Crystal	Space group	Method	Remark	Energy relative to the composition-weighted average of LiAgS and LiNaS in their F-43m forms [meV atom⁻¹]
cubic AgNa3Li4S4	P-43m, No. 215	r²SCAN	doubtful: it includes the strain energy of another functional's geometry	4.042